CuNb(PO4)2 [P21/m]
functional: r²SCAN
bulk modulus B0: 40 GPa

Fe9Ge2Zn [I4/mmm]
functional: r²SCAN
3d-projected electron count per Fe site in the occupied bands: 6.8
occupied Fe 3d band centre relative to EF: -2.68 eV
3d-projected electron count per Zn site in the occupied bands: 9.9
occupied Zn 3d band centre relative to EF: -7.51 eV
4s-projected electron count per Ge site in the occupied bands: 1.5
occupied Ge 4s band centre relative to EF: -10.09 eV

K4BeF6 [Cc]
functional: r²SCAN
volume per atom: 16.4 Å³/atom

N2WZn [P63/mmc]
functional: r²SCAN
bulk modulus B0: 289 GPa

La2PdPtSn4 [Pm]
functional: r²SCAN
bulk modulus B0: 83 GPa

SrCu6Al [Immm]
functional: r²SCAN
CIELAB lightness L*: 86
a*: 3
CIE b*: 7
C*ab: 8

Sc6SnSe3S2 [C2/m]
functional: r²SCAN
average Bader charge of Sc: 1.59 e
average Bader charge of Sn: -1.69 e
average Bader charge of Se: -1.47 e
average Bader charge of S: -1.71 e

Au7In2Sb2Zn [I4/mmm]
functional: r²SCAN
volume-normalized absorption cross section of a small nanosphere in water (400–700 nm): 16 μm²/μm³
volume-normalized absorption cross section of a small nanosphere in water (700–1350 nm): 2.0 μm²/μm³

Au2NiO6Tl [C2/c]
functional: r2SCAN+U
energy above hull (E_hull): 61 meV/atom
crystal density: 10.14 g/cm3
formation energy with SOC: -0.576 eV/atom

F14K5V3 [Cccm]
functional: r2SCAN+U
maximum spin moment within an atomic sphere: 1.55 μ_B
average spin splitting within 1 eV below the valence band maximum: 0.020 eV
average spin splitting in the lowest 1 eV of unoccupied states: 0.009 eV
energy change from the most favourable altermagnetic order to the most favourable competing order: 0.0 meV per magnetic atom
expt.: F14K5V3 (chiolite type, P4/mnc): ordered moment 0.8 μB (single crystal, for V, 4.2 K, V(1) site, approximate, antiparallel to V(2), neutron diffraction)

MnNi2Pd8 [C2/m]
functional: r²SCAN
μ0M: 0.64 T
P(EF): -69 %

Hg2TcZr3 [P4/mmm]
functional: r²SCAN
DOS(EF) (with SOC): 0.70 per eV per atom